Computed values

At the r²SCAN level, NaAlZr2O6 in Pmm2 (remark: doubtful) shows an electron effective mass of 1.22 electron masses.
At the WC+U level, Ac<sub>2</sub>CrAlO<sub>6</sub> in P4/mmm (remark: not the ground state) shows a largest spin moment on one atom of 2.535 μB.